Computed values

r²SCAN+rVV10 predicts that an Ti(0001) substrate with a pseudomorphic Ir coating (2 monolayers) (remark: the slab's magnetism may be an artefact) has a work function (WF) of 5.57 eV, a shortest adlayer–Ti(substrate) interatomic distance, first adlayer of 2.64 Å, a layer-resolved Hirshfeld spin moment per atom of the top layer, absolute value of 0.50 μB and a d-band center of the topmost atomic layer (E_F = 0) of -1.88 eV.

r²SCAN on HSE06 geometries gives a Cu dopant on a Ga site (Cu_Ga) in GaN (charge -1, spin 1/2, about Cs symmetry, nucleus: Ga with 4 N at 1.92 to 1.97 Å, 3.14 Å from the atom with the most spin) an e²qQ/h for ⁶⁹Ga of -8.65 MHz and an atomic spin population (Voronoi partitioning) of 0.001 electrons.

RPBE//rev-vdW-DF2 gives an overlayer of I atoms on ε-TaN(10-11) (N termination) (1.12 nm² cell) (remark: not checked against measurements) an E_form per adsorbate (mean, 0.9 nm⁻², I2(g) reference) of -2.20 eV, an E_form per adsorbate (mean, 1.8 nm⁻², I2(g) reference) of -2.21 eV, an E_form per adsorbate (mean, 2.7 nm⁻², I2(g) reference) of -2.20 eV, an E_form per adsorbate (mean, 3.6 nm⁻², I2(g) reference) of -2.21 eV, an E_form per adsorbate (mean, 4.5 nm⁻², I2(g) reference) of -1.87 eV and an E_form per adsorbate (mean, 5.4 nm⁻², I2(g) reference) of -1.61 eV.

HSE06-D3//r²SCAN+rVV10 gives Hf(NEt2)4 adsorbed on α-cristobalite SiO2(101) with 2.4 OSiMe3 and 2.4 OH per nm² (coverage 0.61 per nm², intact) (remark: not checked against measurements; one of several forms of this termination) an adsorption energy E_ads (negative = exothermic) of -0.92 eV.